At the r2SCAN level, an O atom (bonded to 2 In and 1 Zn; 3.56 Å from the defect) at an O vacancy holding one H (charge -1; as H on metal; the missing O was bonded to 1 In, 1 Ga and 2 Zn; nearest metals Ga at 1.2 Å, Ga at 1.7 Å, Ga at 2.8 Å, Zn at 3.0 Å and In at 3.3 Å) in amorphous InGaZnO4 (cooled at 3 K/ps) (remark: not checked against measurements; a learned potential made the glass; it may ionize in a larger cell; metals trap two of the electrons, and in HSE06 such forms are almost never as stable as charge +1; without the cell's charged background, about 0.2 eV higher per unit of positive charge; with the core hole its sign may differ) shows an initial-state O 1s core-level binding energy shift relative to the O average in the defect-free film of -0.44 eV and an initial-state oxygen 1s core-electron binding energy minus that of the same atom without the defect of -0.02 eV.